bare TiN(100) versus hydroxylated monoclinic ZrO2(-111), with 4.5 bridging OH per nm², initial uptake of tetrakis(dimethylamido)zirconium after the inhibitor bis(dimethylamino)dimethylsilane (100 Pa; a full layer wherever it stays), precursor partial pressure 10 Pa | transition-state theory on optB88-vdW//r2SCAN+rVV10 (no better than guessing on published processes) (remark: r2SCAN+rVV10 missed its lab check on sticking probabilities; first steps on ideal surfaces, not a film's selectivity; this approach missed its lab check on selectivity; uptake on TiN(100) is rough; uptake on ZrO2 may be too low) | log₁₀(r(TiN(100))/r(ZrO2)), T = 150 °C: 15.9 | log₁₀(r(TiN(100))/r(ZrO2)), T = 250 °C: 12.9